Simulation summary

According to r2SCAN meta-GGA, an O vacancy holding one H in amorphous In-Ga-Sn-Zn oxide (In:Ga:Sn:Zn = 2:1:1:2) (remark: a learned potential made the glass; not checked against measurements) has a standard deviation over sites of the reaction energy per H for filling the vacancy from H2 gas, charge state 0 empty and +1 filled, Fermi level at the CBM of 0.30 eV and a standard deviation over sites of the reaction energy per H for filling the vacancy from H2 gas, charge state +2 empty and +1 filled, Fermi level at the CBM of 0.51 eV.